## InGaNSb (Pmn21), (100) facet, thickness t = 7.6 Å
GAM results
calculated band gap: 0.80 eV

## intermetallic LaPt4CuGa2 (R-3m), (11-20) facet, thickness t = 6.4 Å
hybrid DFT (HSE06) results
calculated band gap: 0.00 eV

## TiNbCN (I41md)
hybrid DFT (HSE06) results
remark: doubtful: it includes the strain energy of another functional's geometry
formation energy: -1.21 eV/atom

## intermetallic BaIrNiCu (R3m), Ag substituting for Ir, sublattice concentration 1/8
DFT (r2SCAN) results
lattice constant a: 4.257 Å
lattice constant c: 16.19 Å
mean distance from the doped site to its 6 nearest neighbours: 2.531 Å
change in volume per atom: 0.901 %

## Mg2SSe (I-42d)
hybrid DFT (HSE06) results
calculated smallest direct gap: 3.945 eV

## intermetallic Mg3Rh2NiIn3 (P-62m), (10-10) facet, thickness t = 13.1 Å
DFT (r2SCAN) results
mean distance to the nearest neighbour: 2.679 Å
distance between the film's outermost nuclei: 11.58 Å
shortest distance between two atoms: 2.634 Å

## intermetallic HfPt6Cu (P4/mmm), neutral vacant Cu site, 32 atoms per supercell
DFT (r2SCAN) results
density of states within about 0.4 eV of the Fermi level: 0.770 states/eV per atom

## vanadium molybdenum platinum silicide (VMoPt4Si6) (Pm), neutral vacant Si site (site 1 of 6), 24-atom cell, chemical potentials of the pure elements
DFT (r2SCAN) results
formation energy: 2.68 eV